Computed values

Crystal & Case & Theory & Remark & Result \\
\hline
β-Si3N4(0001) with a mixed termination of 6.0 NH2 nm⁻² and 6.0 NH nm⁻² & etch step (*N)2SnF2 + H2O(g) → (*N)SnF2(OH) + *NH (H2O breaking the Sn-N back bond; once the site has reacted with 1 HF; Sn in place of the reacting Si atom; the site also has a dative bond to *NH2), in-plane cell area of 1.50 nm² & rev-vdW-DF2//r2SCAN+rVV10 & not checked against measurements & adsorption energy E_ads before reaction (negative = exothermic) -0.58 eV; reaction energy ΔEr (product relative to isolated reactants) -0.36 eV \\
hydroxylated monoclinic ZrO2(001) surface with a bridging OH density of 7.5 nm⁻² & reaction O-H* + MoO2Cl2 → O-MoO2Cl* + HCl (first ligand exchange), surface supercell of 1.07 nm² & ωB97M-V//r2SCAN+rVV10 & not checked against measurements & E_ads before reaction (negative = bound) -2.10 eV; overall reaction energy, from separated reactants to separated products -1.50 eV; reaction energy ΔE, separated reactants → adsorbed products (before desorption) -1.70 eV; energy cost of desorbing the gaseous product from the surface 0.20 eV \\
Si(100)-(2×1), with one Cl on each dimer atom & etch step (*Si)2(*SiCl)GeCl + Cl2(g) → (*Si)(*SiCl)GeCl2 + *SiCl (Cl2 breaking the Ge-Si back bond; Ge in place of the reacting Si atom), 1.18 nm² cell & RPBE//r2SCAN+rVV10 & not checked against measurements & E_ads before reaction (negative = bound) 0.11 eV; ΔE from the separated reactants to the product 0.13 eV \\
H-covered GaP(001), 2×2 reconstructed & reaction Ga(CH3)3(g) + H* → Ga(CH3)2* + CH4(g) (exchange with a surface group; the molecule's C atom bonds to the surface group's H atom, and the rest of the molecule stays on the surface) at a surface P atom, one H adsorbed on each dimer, 1.18 nm² slab cell & r2SCAN+rVV10 & not checked against measurements & E_ads before reaction (negative = bound) -0.90 eV; overall reaction energy, from separated reactants to separated products -0.80 eV; reaction energy ΔE, separated reactants → adsorbed products (before desorption) -1.00 eV; energy cost of desorbing the gaseous product from the surface 0.20 eV \\
α-cristobalite SiO2(101) with 4.9 single silanols per nm² & reaction O-H* + Hf(NEt2)4 → O-Hf(NEt2)3* + HNEt2 (first ligand exchange), 1.63 nm² cell & RPBE//r2SCAN+rVV10 & not checked against measurements & E_ads before reaction (negative = bound) 0.64 eV; overall reaction energy at the best site found, separated reactants to separated products -0.65 eV; reaction energy ΔE, separated reactants → adsorbed products (before desorption) 0.23 eV \\
bare rutile TiO2(110) & reaction HfCl4 → HfCl3* + Cl* (dissociative adsorption), surface supercell of 1.15 nm² & ωB97M-V//r2SCAN+rVV10 & not checked against measurements; sensitive to the slab's thickness & E_ads before reaction (negative = bound) -2.35 eV; ΔE_rxn from the separated reactants to the product -1.97 eV; reaction energy ΔE, separated reactants → product, at the most favorable site found -3.31 eV \\
hydrogen-covered AlN(000-1) & reaction In(CH3)3(g) + H* → In(CH3)2* + CH4(g) (exchange with a surface group; the molecule's C atom bonds to the surface group's H atom, and the rest of the molecule stays on the surface) at a surface N atom, 3/4 ML H, 1.00 nm² supercell & HSE06-D3(BJ)//r2SCAN+rVV10 & not checked against measurements & E_ads before reaction (negative = bound) -1.97 eV; overall reaction energy, from separated reactants to separated products -1.46 eV; reaction energy ΔE, separated reactants → adsorbed products (before desorption) -1.70 eV; energy cost of desorbing the gaseous product from the surface 0.24 eV \\
otherwise H-terminated 4H-SiC(000-1) with bilayer steps & reaction NH3(g) → NH2* + H* (dissociative adsorption; NH2 goes to the Si atom and H to the C atom) at an atom of a step's edge and a top atom bonded to it (bare Si and bare C), surface supercell of 2.62 nm² & r2SCAN+rVV10 & not checked against measurements & E_ads before reaction (negative = bound) -1.45 eV; ΔE_rxn from the separated reactants to the product -3.32 eV \\
a-Si2N2O (1.7 NH2 nm⁻², 3.4 OH nm⁻², 3.4 NH nm⁻²) & etch step (*NH)2(*O)Si(OH) + HCl(g) → (*NH)(*O)SiCl(OH) + *NH2 (HCl breaking the Si-N back bond), reacting Si: initial d(Si-O) = 1.62, 1.66 Å, d(Si-N) = 1.70, 1.73 Å, 1.73 Å bond broken, 1.18 nm² supercell & r2SCAN+rVV10 & not checked against measurements; a proton is already shared or passed in the adsorbed state; one patch of a glass that a learned potential made; one site of one small amorphous model; the surface is metastable, as it has a lower form & adsorption energy E_ads before reaction (negative = exothermic) -0.85 eV \\
otherwise hydrogen-terminated Ge(110) surface & reaction H2Se(g) → SeH* + H* (dissociative adsorption) at two bonded surface atoms (bare Ge and bare Ge), surface supercell of 1.36 nm² & HSE06-D3(BJ)//r2SCAN+rVV10 with a CCSD(T) cluster correction & not checked against measurements & E_ads before reaction (negative = bound) -0.75 eV; ΔE_rxn from the separated reactants to the product -2.15 eV \\
clean GaN(10-10), with one Al atom in the nearest like top site that isn't bonded to the site & reaction NH3(g) → NH2* + H* (dissociative adsorption; NH2 goes to the Ga atom and H to the N atom) at two bonded surface atoms (bare Ga and bare N), 1.32 nm² cell & ωB97M-V//r2SCAN+rVV10 & not checked against measurements; the adsorbed state is at another site & E_ads before reaction (negative = bound) -1.94 eV \\
hydrogen-covered Si(001)-(2×1) surface, apart from the reaction site, with one antimony atom directly underneath that site & reaction Si2H6(g) → SiH3* + SiH3* (dissociative adsorption) at the two atoms of one dimer (bare Si and bare Si), surface supercell of 2.36 nm² & RPBE//r2SCAN+rVV10 & not checked against measurements & E_ads before reaction (negative = bound) 0.37 eV; ΔE_rxn from the separated reactants to the product -1.02 eV \\
Cl-covered Si0.5Ge0.5(001)-(2×1) under −2.0% epitaxial strain, commensurate with Si & reaction H(g) + Cl* → HCl(g) (abstraction by a radical) at a surface Si atom, surface supercell of 2.36 nm² & HSE06-D3(BJ)//r2SCAN+rVV10 with a CCSD(T) cluster correction & not checked against measurements; one random arrangement of the alloy & E_ads before reaction (negative = bound) 0.00 eV; overall reaction energy, from separated reactants to separated products -0.36 eV; reaction energy ΔE, separated reactants → adsorbed products (before desorption) -0.61 eV; energy cost of desorbing the gaseous product from the surface 0.25 eV \\
amorphous HfO2 with an unpassivated surface & etch step *Hf + *OH + HF(g) → *Hf-F + H2O(g) (HF turning OH into H2O; once the site has reacted with 1 HF), cell area 1.19 nm² & ωB97M-V//r2SCAN+rVV10 & not checked against measurements; one patch of a glass that a learned potential made & E_ads before reaction (negative = bound) -0.48 eV; net reaction energy including product desorption, relative to the separated reactants -0.08 eV; reaction energy before product desorption, relative to the separated reactants -0.46 eV; desorption energy of the gaseous reaction product 0.38 eV \\
alpha-AlF3 (01-12), 6-fold coordinated site & ligand transfer F* + SiHCl(CH3)2 → Cl* + SiHF(CH3)2, which hands Cl to a top Al atom (originally bonded to 6 F), cell area 1.92 nm² & ωB97M-V//r2SCAN+rVV10 & not checked against measurements & E_ads before reaction (negative = bound) -1.10 eV; net reaction energy including product desorption, relative to the separated reactants -0.07 eV; reaction energy before product desorption, relative to the separated reactants -1.62 eV; desorption energy of the gaseous reaction product 1.55 eV \\
otherwise clean GaAs(110) & reaction AsH3(g) + CH3* → AsH2* + CH4(g) (exchange with a surface group; the molecule's H atom bonds to the surface group's C atom, and the rest of the molecule stays on the surface) at a surface Ga atom, a neighbouring As bears H, 1.35 nm² cell & ωB97M-V//r2SCAN+rVV10 & not checked against measurements & E_ads before reaction (negative = bound) -0.75 eV; overall reaction energy, from separated reactants to separated products -0.50 eV; reaction energy ΔE, separated reactants → adsorbed products (before desorption) -0.75 eV; energy cost of desorbing the gaseous product from the surface 0.25 eV \\